Simulation summary

According to r2SCAN+rVV10, Zn3TeO4F4 (P2/c) has a G of 53 GPa and a modulus of elasticity in tension of 140 GPa. According to r2SCAN+rVV10, diamond-cubic Ge (Fd-3m) has a G of 56 GPa and a modulus of elasticity in tension of 133 GPa. As measured, it has a shear modulus of 56.4 GPa (treated as isotropic solid) and a Young's modulus of 131.6 GPa (isotropic aggregate from single-crystal elastic constants). According to r²SCAN, Pb4Al6O13 (I-43m) has a G of 23 GPa and a modulus of elasticity in tension of 63 GPa. At the r2SCAN+rVV10 level, Sr3Th2Sn2As6 (R-3m) shows a G of 39 GPa and a modulus of elasticity in tension of 96 GPa.